Ti2V2Ga [C2/m] by r2SCAN → principal component of the electric field gradient at the titanium site 1.79 ×10²¹ V/m², EFG asymmetry parameter η at the Ti site 0.22, Ti quadrupolar coupling magnitude 10.7 MHz, highest ν_NQR(Ti) 2.28 MHz, principal component of the electric field gradient at the vanadium site 2.68 ×10²¹ V/m², EFG asymmetry parameter η at the V site 0.14
Ag12Au6Al [R-3] by r2SCAN → principal component of the electric field gradient at the aluminum site 0.47 ×10²¹ V/m², EFG asymmetry parameter η at the Al site 0.00, Al quadrupolar coupling magnitude 1.67 MHz, highest ν_NQR(Al) 0.502 MHz
GaInAu3Sb [P21/m] by r2SCAN → principal component of the electric field gradient at the indium site 4.20 ×10²¹ V/m², EFG asymmetry parameter η at the In site 0.30, In quadrupolar coupling magnitude 78.4 MHz, highest ν_NQR(In) 13.0 MHz, principal component of the electric field gradient at the gallium site -3.64 ×10²¹ V/m², EFG asymmetry parameter η at the Ga site 0.33
Sc2OI3 [C2/m] by r2SCAN+rVV10 → principal component of the electric field gradient at the oxygen site 0.31 ×10²¹ V/m², EFG asymmetry parameter η at the O site 0.74, O quadrupolar coupling magnitude 0.191 MHz, highest ν_NQR(O) 0.053 MHz
Fe2YB6 [Immm] by r2SCAN → principal component of the electric field gradient at the yttrium site 0.38 ×10²¹ V/m², EFG asymmetry parameter η at the Y site 0.41, principal component of the electric field gradient at the iron site -4.69 ×10²¹ V/m², EFG asymmetry parameter η at the Fe site 0.82
Rh2SeSBr2 [Cm] by r2SCAN+rVV10 → principal component of the electric field gradient at the selenium site -10.0 ×10²¹ V/m², EFG asymmetry parameter η at the Se site 0.66, principal component of the electric field gradient at the sulfur site -6.52 ×10²¹ V/m², EFG asymmetry parameter η at the S site 0.47, S quadrupolar coupling magnitude 10.9 MHz, highest ν_NQR(S) 5.67 MHz
AlPt5Sc2 [Pbam] by r2SCAN → principal component of the electric field gradient at the scandium site -0.97 ×10²¹ V/m², EFG asymmetry parameter η at the Sc site 0.17, Sc quadrupolar coupling magnitude 5.18 MHz, highest ν_NQR(Sc) 1.11 MHz, principal component of the electric field gradient at the aluminum site 1.49 ×10²¹ V/m², EFG asymmetry parameter η at the Al site 0.90
Pd2RhSc4 [Cmmm] by r2SCAN → principal component of the electric field gradient at the rhodium site 0.37 ×10²¹ V/m², EFG asymmetry parameter η at the Rh site 0.70, principal component of the electric field gradient at the palladium site 4.48 ×10²¹ V/m², EFG asymmetry parameter η at the Pd site 0.76, Pd quadrupolar coupling magnitude 71.4 MHz, highest ν_NQR(Pd) 19.7 MHz
In6BrCl5 [C2/m] by r2SCAN+rVV10 → principal component of the electric field gradient at the bromine site -9.69 ×10²¹ V/m², EFG asymmetry parameter η at the Br site 0.15, Br quadrupolar coupling magnitude 72.4 MHz, highest ν_NQR(Br) 36.3 MHz
C13H8AgF3N2O3S2 [P-1] by r2SCAN+rVV10 → principal component of the electric field gradient at the silver site -18.8 ×10²¹ V/m², EFG asymmetry parameter η at the Ag site 0.23
SnPtSr [P-62m] by r2SCAN → principal component of the electric field gradient at the strontium site -4.06 ×10²¹ V/m², EFG asymmetry parameter η at the Sr site 0.57, Sr quadrupolar coupling magnitude 29.9 MHz, highest ν_NQR(Sr) 4.86 MHz, principal component of the electric field gradient at the tin site 7.83 ×10²¹ V/m², EFG asymmetry parameter η at the Sn site 0.78
Ba3Sr2Pt2 [C2/m] by r2SCAN → principal component of the electric field gradient at the strontium site 3.73 ×10²¹ V/m², EFG asymmetry parameter η at the Sr site 0.41, Sr quadrupolar coupling magnitude 27.5 MHz, highest ν_NQR(Sr) 4.52 MHz
Zr5Ru [C2/m] by r2SCAN → principal component of the electric field gradient at the ruthenium site -6.04 ×10²¹ V/m², EFG asymmetry parameter η at the Ru site 0.63, Ru quadrupolar coupling magnitude 67.2 MHz, highest ν_NQR(Ru) 18.9 MHz
K3VO8C [Cm] by r2SCAN → principal component of the electric field gradient at the vanadium site 4.92 ×10²¹ V/m², EFG asymmetry parameter η at the V site 0.53, V quadrupolar coupling magnitude 6.19 MHz, highest ν_NQR(V) 1.29 MHz, principal component of the electric field gradient at the carbon site 2.88 ×10²¹ V/m², EFG asymmetry parameter η at the C site 0.41
FeInVF6 [C2] by r2SCAN+U → principal component of the electric field gradient at the iron site 17.7 ×10²¹ V/m², EFG asymmetry parameter η at the Fe site 0.19, principal component of the electric field gradient at the indium site -2.07 ×10²¹ V/m², EFG asymmetry parameter η at the In site 0.11, In quadrupolar coupling magnitude 38.7 MHz, highest ν_NQR(In) 6.44 MHz
La2Pt4Zn5 [Fmmm] by r2SCAN → principal component of the electric field gradient at the lanthanum site 19.6 ×10²¹ V/m², EFG asymmetry parameter η at the La site 0.22, La quadrupolar coupling magnitude 97.6 MHz, highest ν_NQR(La) 20.8 MHz